Q: What does DFT-PBEsol give for orthorhombic TaNb2Mo3 in Amm2?
A: The phonon-limited resistivity at 300 K is 5.9 μΩ cm.

Q: What does DFT (r2SCAN) give for monoclinic ordered Ta0.5Nb0.5AsP in Cm (remark: without LO-TO splitting)?
A: The top optical phonon is 374 cm-1.

Q: What does DFT (r2SCAN) give for cubic PtAlSi in F-43m (on the lattice of PtGaSi)?
A: The electron-phonon coupling constant λ is 0.511 and the electrons' mean free path at 300 K is 10.68 nm.

Q: What does HSE12s give for Ta2Cu in I4/mmm?
A: The volume is 16.2 Å³/atom.